First-principles data

## Y2IrIn (P4/mmm), substitutional Cd impurity at the In site, site fraction 1/8
r2SCAN+SOC results
remark: doubtful: it includes the strain energy of another functional's geometry
substitution energy E_sub: 0.40 eV

## MgY3Cu8 (Cm), substitutional Au impurity at the Cu site (site 3 of 4), site fraction 1/24
r2SCAN results
substitution energy E_sub: -0.92 eV

## ordered Mg0.75Zn0.25O (C2/c), substitutional In impurity at the Mg site (site 2 of 2), site fraction 1/12
PBEsol results
substitution energy E_sub: 4.97 eV

## inverse perovskite Ba3PbO, substitutional As impurity at the Pb site, site fraction 1/7
SevenNet-l3i5 (machine-learned potential) results
substitution energy E_sub: -0.47 eV

## Al5As3Sb2 (Cm), Te substituting for As (site 1 of 2), 1 in 15
MACE-MPA-0+D3(BJ) (machine-learned potential) results
substitution energy E_sub: 0.34 eV

## minium (lead(II,IV) oxide), substitutional Zr impurity at the Pb site (6-fold site), site fraction 1/12
PBEsol results
substitution energy E_sub: -7.12 eV

## SrTa3O6 (R3m), substitutional Ba impurity at the Sr site, site fraction 1/5
PET-OMat-S (machine-learned potential) results
substitution energy E_sub: 0.44 eV

## CaGe2O5 (P-1), substitutional Si impurity at the O site (site 1 of 5), site fraction 1/20
optB86b-vdW results
remark: doubtful: it includes the strain energy of another functional's geometry
substitution energy E_sub: 5.38 eV

## cubic calcium fluoride, substitutional Co impurity at the Ca site, site fraction 1/8
HSE06 results
substitution energy E_sub: 5.13 eV

## NaCl-type gallium nitride, substitutional vanadium impurity at the Ga site, site fraction 1/16
LDA results
remark: doubtful: it includes the strain energy of another functional's geometry
substitution energy E_sub: -0.59 eV

## BaH2O7Cl2 (C2/c), substitutional Te impurity at the Cl site, site fraction 1/4
HSE06 results
substitution energy E_sub: -1.69 eV

## MgWRh2 (P4/mmm), substitutional Zr impurity at the W site, site fraction 1/8
PET-MAD-S 1.6 (machine-learned potential) results
substitution energy E_sub: -1.69 eV

## Sc2CrSbO8 (Cmmm), Hf substituting for Sc, 1 in 8
r2SCAN+rVV10 results
substitution energy E_sub: -1.74 eV

## TiRhCu4 (F-43m), Sc substituting for Ti, 1 in 4
HSE06 results
substitution energy E_sub: -0.77 eV

## ZnCd3Se4 (P-43m), Hg substituting for Zn, 1 in 4
PBEsol results
substitution energy E_sub: 0.90 eV

## Ta2Se (P4/nmm), N substituting for Se, 1 in 8
rev-vdW-DF2 results
remark: doubtful: it includes the strain energy of another functional's geometry
substitution energy E_sub: -0.50 eV

## Ta3ZnC2 (P63/mmc), substitutional N impurity at the C site, site fraction 1/16
LDA results
remark: doubtful: it includes the strain energy of another functional's geometry
substitution energy E_sub: -1.26 eV

## Sc8P3S4O (R-3m), substitutional As impurity at the P site, site fraction 1/6
vdW-DF2 results
remark: doubtful: it includes the strain energy of another functional's geometry
substitution energy E_sub: 0.78 eV

## Ba2Mg4GaSn3 (C222), substitutional Cd impurity at the Mg site (site 2 of 3), site fraction 1/12
PET-OMAD-S (machine-learned potential) results
substitution energy E_sub: 0.20 eV

## HfTeH2 (R3m), substitutional Sb impurity at the Te site, site fraction 1/16
SevenNet-0 (machine-learned potential) results
substitution energy E_sub: 0.40 eV

## A15 Ta3Au (Pm-3n), Co substituting for Ta, 1 in 24
r2SCAN results
substitution energy E_sub: 0.61 eV

## Sr2MgIn7 (P-4m2), substitutional Zn impurity at the In site (site 2 of 5), site fraction 1/28
PBEsol results
substitution energy E_sub: 0.03 eV

## Sb2SSe2 (R3m), substitutional As impurity at the S site, site fraction 1/7
r2SCAN+D3(BJ)-ATM+SOC results
remark: doubtful: it includes the strain energy of another functional's geometry
substitution energy E_sub: 0.98 eV

## CaRh2GaSi (I4mm), substitutional In impurity at the Ga site, site fraction 1/5
HSE06 results
substitution energy E_sub: 0.92 eV